DFT results

Crystal, Symmetry, System, Theory, Result
TaW, Cmmm, uniaxial strain ∥ [010]: -1.5%, EAM (force field), strain energy 3.412 meV per atom; longitudinal stress in uniaxial tension (+) or compression (−) -4.315 GPa
SrV2F10, C2, -, DFT (r2SCAN), magnetic moment 0.00 Bohr magnetons per atom